transition-state theory on optB88-vdW//r²SCAN+rVV10 (no better than guessing on published processes) run on bare Mo(110) versus amorphous SiO2 with 4.1 OH per nm², initial uptake of Mo(C6H6)2 after the inhibitor acetylacetone (enol) (100 Pa; a full layer wherever it stays), precursor at 10 Pa (remark: r2SCAN+rVV10 missed its lab check on sticking probabilities; first steps on ideal surfaces, not a film's selectivity; one patch of a glass that a learned potential made; the limits are for a further step that takes 1 s or no time; the slab has a lower form; this approach missed its lab check on selectivity; uptake on Mo(110) is rough; uptake on SiO2 may be too low) finished: lower limit of log10 of the uptake-rate ratio Mo(110)/SiO2 at 150 °C = -21.5, lower limit of log10 of the uptake-rate ratio Mo(110)/SiO2 at 250 °C = -17.1, lower limit of log10 of the uptake-rate ratio Mo(110)/SiO2 at 350 °C = -13.9, log10(uptake rate on Mo(110) / uptake rate on SiO2) at 150 °C, upper limit = -18.1, log10(uptake rate on Mo(110) / uptake rate on SiO2) at 250 °C, upper limit = -11.4, log10(uptake rate on Mo(110) / uptake rate on SiO2) at 350 °C, upper limit = -6.8